Calculated properties

Within ωB97M-V//ωB97X-D3(BJ), the gas-phase dissociation CrO2(OEt)2 → CrO(OEt)2 + O (remark: not checked against measurements; the double hybrid and the other functionals disagree) is found to have a bond dissociation energy at 0 K of 4.04 eV.

Within PBE0-D3(BJ)//ωB97X-D3(BJ), the gas-phase dissociation Ge(NH2)(dmamp) → Ge(NH2) + dmamp (dmamp: 1-dimethylamino-2-methyl-2-propoxo) (remark: not checked against measurements) is found to have a bond dissociation energy at 0 K of 3.92 eV.

Within ωB97M-V//ωB97X-D3(BJ), the gas-phase dissociation NbF4(OiPr) → NbF4 + OiPr (remark: not checked against measurements) is found to have a bond dissociation energy at 0 K of 3.95 eV.

Within CCSD(T)//ωB97X-D3(BJ), vapor-phase HfCl4(OH2) splitting into neutral HfCl4 and H2O fragments (remark: not checked against measurements) is found to have a bond dissociation energy at 0 K of 0.63 eV.